Simulation summary

N at the Σ5 (210)[001] symmetric tilt grain boundary in fcc Cu, substituting for Cu 1.1 Å from the boundary plane, one solute atom per 0.86 nm²; DFT-r2SCAN (remark: this method missed its lab check); solute binding energy relative to an interstitial site in bulk Cu, negative if bound -0.36 eV